formula, case, functional, remark, result
an O vacancy near the interface of amorphous HfO2 on amorphous InGaZn4O7, 0.9 Å into the amorphous InGaZn4O7 from interface 2, DFT-r2SCAN, one site in one model; the glass itself may hold the carrier; the same calculation in HSE06 missed its lab check, thermodynamic charge-state transition energy (+1/0) measured from the valence band top of amorphous InGaZn₄O₇ 0.88 eV
interstitial H near the interface of amorphous Al2O3 on amorphous InGaZn4O7, "2.2 Å into the amorphous InGaZn4O7 from interface 1, bonded to 1 O at charge +1, bonded to 2 Ga at charge -1", DFT-r2SCAN, one site in one model; one charge is only metastable; the same calculation in HSE06 missed its lab check, thermodynamic charge-state transition energy (+1/0) measured from the valence band top of amorphous InGaZn₄O₇ 4.28 eV; thermodynamic charge-state transition energy (+1/-1) measured from the valence band top of amorphous InGaZn₄O₇ 2.60 eV